DFT results

When the reaction Co(Cp)* + O* → Co* + cyclo[CH(O)CHCHCHCH]* on Co(0001) is calculated with rev-vdW-DF2 (remark: this method puts whole depositions too far uphill), the reaction energy at infinite separation of the adsorbed species is 1.25 eV.

We ran PBEsol on r²SCAN geometries on interstitial H at the I3 (T2) stacking fault on (0001) in Ge (#194) (in the q = +1 charge state) (remark: not checked against measurements) and found that its ΔE_seg (most stable site in or adjacent to the fault, < 0 if bound) is -0.034 eV.